Calculations on an atomically thin sheet of ordered In<sub>0.5</sub>Ga<sub>0.5</sub>Te with r²SCAN+D4 (remark: doubtful) yield a VBM depth below vacuum of 5.65 eV.

Calculations on an atomically thin sheet of PbSe with DFT (r2SCAN) (remark: doubtful) yield a VBM depth below vacuum of 6.72 eV.

Calculations on an atomically thin sheet of GeS<sub>2</sub> with DFT (PBE) yield a VBM depth below vacuum of 5.69 eV.

With HSE06@PBE, we obtain for an atomically thin sheet of SSeSn (remark: doubtful: the step to a band edge, which was taken from another method's bands, may not hold here) a VBM depth below vacuum of 6.18 eV.

With HSE06@PBE, we obtain for a sheet of HfZrS4 (+3.6% uniaxial strain along a shortest lattice vector) a VBM depth below vacuum of 6.99 eV.

With revPBE+D3(BJ), we obtain for a sheet of AgP2BiTe6 (remark: doubtful) a VBM depth below vacuum of 4.41 eV.

With DFT (r2SCAN), we obtain for a sheet of WMoO6 (-2% biaxial strain in its plane) (remark: doubtful) a VBM depth below vacuum of 8.89 eV.

Calculations on a sheet of ZrS2 (+1.5% uniaxial strain along a shortest lattice vector) with DFT-LDA yield a VBM depth below vacuum of 6.48 eV.

With PBE+U, we obtain for a sheet of WMoTe4 a VBM depth below vacuum of 4.82 eV.

Calculations on a sheet of InTe with SCAN yield a VBM depth below vacuum of 5.62 eV.

With PBE+SOC, we obtain for a sheet of SnS a VBM depth below vacuum of 4.61 eV.

With DFT (PBEsol), we obtain for an atomically thin sheet of S<sub>2</sub>W a VBM depth below vacuum of 5.70 eV.